DFT results

r²SCAN+rVV10 predicts that Pb3Te2I2 [C2/m] has a m*_DOS (electrons) of 0.51 m₀, a conduction-band effective DOS at 300 K of 9e+18 cm^-3, an energy separation between the two lowest conduction bands of 0.27 eV, an effective mass of a hole (m*h) of 0.24 m₀, a m*_DOS,h of 0.59 m₀ and an effective density of states in the valence band at 300 K of 1.1e+19 cm^-3.
DFT (r2SCAN) gives Sr4(CN2)N2 [Pnma] a m*_DOS (electrons) of 0.47 m₀, a conduction-band effective DOS at 300 K of 8.1e+18 cm^-3, an energy separation between the two lowest conduction bands of 0.33 eV, an effective mass of a hole (m*h) of 5.4 m₀, a m*_DOS,h of 8.5 m₀ and an effective density of states in the valence band at 300 K of 6.2e+20 cm^-3.